{"compound": "B2 CoAl", "space_group": "Pm-3m", "system": "(110) surface, 12.0 Å film", "method": "DFT-r2SCAN", "D(E) averaged from about 0.2 eV below to about 0.2 eV above EF [states/eV per atom]": 0.450}
{"compound": "Mn3Ge", "space_group": "Pm-3m", "system": "(111) surface, 10.4 Å film", "method": "DFT-PBEsol", "D(E) averaged from about 0.2 eV below to about 0.2 eV above EF [states/eV per atom]": 1.282, "electron spin polarization in an energy window around EF [%]": 22.20, "maximum site-projected spin moment [μB]": 1.966}
{"compound": "copper (0 0 1) surface", "system": "8.9-Å-thick slab", "method": "DFT-r2SCAN", "D(E) averaged from about 0.2 eV below to about 0.2 eV above EF [states/eV per atom]": 0.306}
{"compound": "InSbTe3", "space_group": "R3m", "method": "r2SCAN+rVV10", "remark": "doubtful", "D(E) averaged from about 0.2 eV below to about 0.2 eV above EF [states/eV per atom]": 0.111}
{"compound": "Pb2Pd (1 0 1) surface", "space_group": "I4/mcm", "system": "11.3-Å-thick slab", "method": "DFT (LDA)", "remark": "doubtful", "D(E) averaged from about 0.2 eV below to about 0.2 eV above EF [states/eV per atom]": 0.418}
{"compound": "SSnTe", "space_group": "P3m1", "method": "rev-vdW-DF2", "D(E) averaged from about 0.2 eV below to about 0.2 eV above EF [states/eV per atom]": 0.377}
{"compound": "Al3CoRhRu (0 1 0) surface", "space_group": "Amm2", "system": "10.3-Å-thick slab", "method": "DFT-r2SCAN", "D(E) averaged from about 0.2 eV below to about 0.2 eV above EF [states/eV per atom]": 0.404}
{"compound": "CGe2Si3 (1 0 0) surface", "space_group": "Imm2", "system": "5.5-Å-thick slab", "method": "DFT-PBE", "D(E) averaged from about 0.2 eV below to about 0.2 eV above EF [states/eV per atom]": 0.400}
{"compound": "AlAsBiGa", "space_group": "R3m", "method": "PBE+D3(BJ)", "D(E) averaged from about 0.2 eV below to about 0.2 eV above EF [states/eV per atom]": 0.090}
{"compound": "fluorite-type Al2Cu", "space_group": "Fm-3m", "system": "(111) surface, 9.9 Å film", "method": "WC", "D(E) averaged from about 0.2 eV below to about 0.2 eV above EF [states/eV per atom]": 0.507}
{"compound": "cobalt monophosphide (1 0 0) surface", "space_group": "Pnma", "system": "10.0-Å-thick slab", "method": "DFT-PBE", "D(E) averaged from about 0.2 eV below to about 0.2 eV above EF [states/eV per atom]": 0.577}
{"compound": "Al6Cu (1 0 0) surface", "space_group": "C2/m", "system": "5.6-Å-thick slab", "method": "DFT-PBEsol", "D(E) averaged from about 0.2 eV below to about 0.2 eV above EF [states/eV per atom]": 0.511}
{"compound": "MnFe2Ni3", "space_group": "P2/m", "system": "(001) surface, 6.1 Å film", "method": "DFT (LDA)", "D(E) averaged from about 0.2 eV below to about 0.2 eV above EF [states/eV per atom]": 1.053, "electron spin polarization in an energy window around EF [%]": -45.38, "maximum site-projected spin moment [μB]": 3.196}
{"compound": "cobalt", "system": "(001) film, ca. 14 Å thick, outermost cobalt exchanged for nickel", "method": "DFT-PBE", "D(E) averaged from about 0.2 eV below to about 0.2 eV above EF [states/eV per atom]": 1.212, "electron spin polarization in an energy window around EF [%]": -75.50, "maximum site-projected spin moment [μB]": 1.651}
{"compound": "hcp Ag", "space_group": "P63/mmc", "system": "(0001) surface, 9.5 Å film", "method": "r2SCAN+D3(BJ)", "D(E) averaged from about 0.2 eV below to about 0.2 eV above EF [states/eV per atom]": 0.282}
{"compound": "Al2NiRu (1 1 0) surface", "space_group": "P4/mmm", "system": "8.4-Å-thick slab", "method": "DFT-PBEsol", "D(E) averaged from about 0.2 eV below to about 0.2 eV above EF [states/eV per atom]": 0.543}
{"compound": "Ge2PbSn (1 0 0) surface", "space_group": "Pmn21", "system": "6.6-Å-thick slab", "method": "r2SCAN+D3(BJ)", "D(E) averaged from about 0.2 eV below to about 0.2 eV above EF [states/eV per atom]": 0.344}
{"compound": "NiGe", "system": "(010) film, about 10 Å thick, with Pd for the outermost Ni", "method": "DFT-PBE", "D(E) averaged from about 0.2 eV below to about 0.2 eV above EF [states/eV per atom]": 0.343}
{"compound": "zinc", "system": "(10-10) film, around 11 Å in thickness", "method": "rev-vdW-DF2", "D(E) averaged from about 0.2 eV below to about 0.2 eV above EF [states/eV per atom]": 0.278}
{"compound": "Pd", "space_group": "Fm-3m", "system": "(001) surface, 9.7 Å film", "method": "PBE+SOC", "D(E) averaged from about 0.2 eV below to about 0.2 eV above EF [states/eV per atom]": 2.008}
{"compound": "C3Nb4V2", "space_group": "C2/m", "method": "DFT-PBE", "D(E) averaged from about 0.2 eV below to about 0.2 eV above EF [states/eV per atom]": 0.559}
{"compound": "Cr3Te2Se", "space_group": "P-6m2", "system": "(11-20) surface, 7.6 Å film", "method": "DFT-PBEsol", "D(E) averaged from about 0.2 eV below to about 0.2 eV above EF [states/eV per atom]": 0.491, "electron spin polarization in an energy window around EF [%]": 52.64, "maximum site-projected spin moment [μB]": 3.732}
{"compound": "Cu4Ni", "space_group": "R-3m", "method": "DFT-PBEsol", "D(E) averaged from about 0.2 eV below to about 0.2 eV above EF [states/eV per atom]": 0.471}
{"compound": "GePd2Si (1 0 0) surface", "space_group": "Pmn21", "system": "5.1-Å-thick slab", "method": "DFT-PBE", "D(E) averaged from about 0.2 eV below to about 0.2 eV above EF [states/eV per atom]": 0.369}
{"compound": "Ag2Cd (1 1 0) surface", "space_group": "Immm", "system": "9.8-Å-thick slab", "method": "DFT-PBE", "D(E) averaged from about 0.2 eV below to about 0.2 eV above EF [states/eV per atom]": 0.346}
{"compound": "hcp Ru", "space_group": "P63/mmc", "method": "PW91", "D(E) averaged from about 0.2 eV below to about 0.2 eV above EF [states/eV per atom]": 0.771, "mean Fermi velocity ⟨vF⟩ [10⁵ m/s]": 7.050}
{"compound": "C2MoTi (11-20) surface", "space_group": "P-6m2", "system": "3.6-Å-thick slab", "method": "DFT-r2SCAN", "D(E) averaged from about 0.2 eV below to about 0.2 eV above EF [states/eV per atom]": 0.615}
{"compound": "PtPdGe2", "space_group": "Pmn21", "system": "(010) surface, 11.6 Å film", "method": "DFT-PBE", "D(E) averaged from about 0.2 eV below to about 0.2 eV above EF [states/eV per atom]": 0.357}
{"compound": "ZrTiNbN3", "space_group": "Imm2", "system": "(010) surface, 8.8 Å film", "method": "DFT-PBE", "D(E) averaged from about 0.2 eV below to about 0.2 eV above EF [states/eV per atom]": 0.481}
{"compound": "AgCoCu2 (11-20) surface", "space_group": "P-6m2", "system": "7.8-Å-thick slab", "method": "DFT-r2SCAN", "D(E) averaged from about 0.2 eV below to about 0.2 eV above EF [states/eV per atom]": 0.460, "electron spin polarization in an energy window around EF [%]": -29.88, "maximum site-projected spin moment [μB]": 2.017}
{"compound": "monoclinic tungsten diphosphide (1 1 0) surface", "system": "11.6-Å-thick slab", "method": "DFT-PBE", "D(E) averaged from about 0.2 eV below to about 0.2 eV above EF [states/eV per atom]": 0.462}
{"compound": "Mg5Au", "space_group": "R32", "system": "(10-10) surface, 6.2 Å film", "method": "DFT (LDA)", "remark": "doubtful", "D(E) averaged from about 0.2 eV below to about 0.2 eV above EF [states/eV per atom]": 0.357}